C2 Nb4 Te3 (space group P-6m2, hexagonal) by DFT-PBE => V/N 20.0 Å³ per atom
Au3 Bi1 K6 (space group Fm-3m, cubic) by DFT-r2SCAN => V/N 53.2 Å³ per atom
Ba4 O11 Sr2 Ta2 (space group Amm2, orthorhombic) by DFT-HSE06 => calculated E_g 4.63 eV
NaInO2 (sodium indate) (space group I-42d, tetragonal) by DFT-PBE => V/N 16.5 Å³ per atom
Au1 Ir1 La2 (space group P21/m, monoclinic) by DFT-r2SCAN => energy relative to competing phases -36 meV atom⁻¹, N(E_F) 0.70 per eV per atom
KBePO4 (potassium beryllium phosphate) (space group Pna21, orthorhombic) by an optimally tuned hybrid (PBE-based) => calculated energy difference ΔE_g between the smallest direct and fundamental band gaps using the optimally tuned (OT) hybrid 0.00 eV, short-range HFX fraction α_SR (tuned) 37.2 %, spread of the WF selected for tuning 1.53 Å²
Eu1 In4 (space group C2/m, monoclinic) by DFT-PBE => mass per unit volume 7.16 g/cm^3, energy relative to competing phases 38 meV atom⁻¹, E_coh 2.53 eV/atom, N(E_F) 0.51 per eV per atom
H2 K4 S1 (space group R-3m, rhombohedral) by r2SCAN+rVV10 => formation energy per atom -0.66 eV/atom